First-principles data

Calculations on K2SO3 [P-3m1] with r2SCAN yield a m_e* in the ab plane of 2.4 mₑ and a m_e* along c of 2.2 mₑ. Calculations on BaAu5 [P6/mmm] with r2SCAN yield a density of states at the Fermi level with spin-orbit coupling of 0.49 per eV per atom.